r²SCAN gives interstitial Li at the threading edge (a-type) dislocation in SiC (space group P63mc) (4H polytype, Burgers vector 1/3⟨11-20⟩, line along [0001], glide plane (1-100), lowest core structure found, one defect per 10.1 Å of line) a d_NN(Li) at the dislocation core, q = -1 of 2.05 Å, a net atomic charge of Li at the dislocation core from Löwdin population analysis, charge state -1 of 0.72 e, a distance of the lowest-energy site from the dislocation core centre, charge state -1 of 1.3 Å and a percentage excess in Voronoi volume, in the pristine core, at its preferred site in charge state -1 of 17.3 %.

r²SCAN gives Li interstitial at the perfect 1/3⟨11-20⟩(0001) screw dislocation in AlN (space group P6_3mc) (Burgers vector 1/3⟨11-20⟩, line along ⟨11-20⟩, core structure: shuffle set, in the middle of a six-membered ring, one defect per 12.4 Å of line) a shortest interatomic distance from Li in the bulk crystal (charge state +1) of 1.92 Å and a Löwdin charge of Li in the bulk, charge state +1 of 0.85 e.